First-principles data

crystal & symmetry & functional & remark & result & experimental value \\
\hline
Sr$_2$CuGa$_2$O$_7$ & P$\bar{4}$2$_1$m & r²SCAN & - & maximum on-site magnetic moment 1.06 μ_B; J$_s$ 0.00 T; min(E$_{non}$-FM) − E$_{FM}$ -25 meV per magnetic atom & - \\
Th$_6$Pb$_2$C & I4/mmm & r2SCAN+rVV10 & the magnetic order is undecided & maximum on-site magnetic moment 0.06 μ_B; J$_s$ 0.06 T; abs(P(E$_F$)) 19 %; min(E$_{non}$-FM) − E$_{FM}$ 2.7 meV per magnetic atom & - \\
Ca$_4$MnS$_5$ & P4/nmm & r²SCAN & - & maximum on-site magnetic moment 3.90 μ_B; J$_s$ 0.00 T; min(E$_{non}$-FM) − E$_{FM}$ -569.8 meV per magnetic atom & - \\
Li$_2$Mn$_3$F$_8$ & P$\bar{1}$ & r2SCAN+U & the magnetic order is undecided & maximum on-site magnetic moment 4.22 μ_B; J$_s$ 0.38 T; min(E$_{non}$-FM) − E$_{FM}$ -14 meV per magnetic atom & - \\
Hf$_9$Zr$_4$Fe$_{23}$ & Amm2 & r²SCAN & - & maximum on-site magnetic moment 2.61 μ_B; J$_s$ 0.90 T; abs(P(E$_F$)) 4 %; min(E$_{non}$-FM) − E$_{FM}$ 52 meV per magnetic atom & - \\
RbFe(SO$_4$)$_2$ & P$\bar{3}$ & r²SCAN & - & maximum on-site magnetic moment 3.99 μ_B; J$_s$ 0.00 T; min(E$_{non}$-FM) − E$_{FM}$ -8 meV per magnetic atom & - \\
PdV2Br6 & P-31m & r2SCAN+U+rVV10 & - & maximum on-site magnetic moment 2.55 μ_B; J$_s$ 0.00 T & - \\
KCu2F5 & Pmc21 & r²SCAN & - & maximum on-site magnetic moment 0.73 μ_B; J$_s$ 0.00 T; min(E$_{non}$-FM) − E$_{FM}$ -72 meV per magnetic atom & - \\
Na2FeCl4 & Pbam & r2SCAN+U+rVV10 & - & maximum on-site magnetic moment 3.60 μ_B; J$_s$ 0.00 T; min(E$_{non}$-FM) − E$_{FM}$ -1 meV per magnetic atom & - \\
RbFeMoF6 & I-4m2 & r2SCAN+U & - & maximum on-site magnetic moment 3.46 μ_B; J$_s$ 0.00 T & - \\
Fe$_3$Rh & P4/mmm & r²SCAN & - & maximum on-site magnetic moment 3.13 μ_B; J$_s$ 2.22 T; abs(P(E$_F$)) 35 % & Fe0.75Rh0.25 (alloy): saturation moment per atom = 2.39 μB (0 K) \\
LuFeCo$_5$P$_4$ & Amm2 & r²SCAN & - & maximum on-site magnetic moment 0.90 μ_B; J$_s$ 0.27 T; abs(P(E$_F$)) 7 %; min(E$_{non}$-FM) − E$_{FM}$ 44 meV per magnetic atom & - \\